First-principles data

1. Ti₂AlC (0001)/Si₂N₂O (110) interface: r2SCAN+rVV10 with HSE06 band edges (remark: this method failed a lab check: a barrier's change between two metals on one substrate) Schottky barrier Φn 2.81 eV, Schottky barrier Φp 3.84 eV
2. monolayer Bi2Se3 on Hf(10-10): r2SCAN+rVV10 (remark: the sheet didn't stay whole) unrelaxed separation energy per unit area 5.660 J/m2, interfacial spacing 1.47 Å, WF of the contact 4.013 eV, vacuum-level shift ΔE_vac upon sheet adsorption 1.103 eV
3. crystalline AgTi in contact with Al₂O₃, with 4.5 interfacial O atoms per nm²: r²SCAN (remark: a learned potential made the glass; this method failed its lab check) effective work function (EWF) 4.063 eV
4. Fm-3m Ir(110) on Pnma NdRhO3(100): r2SCAN+rVV10 (remark: this method failed a lab check: work of separation) ideal work of separation (W_sep) 3.14 J/m2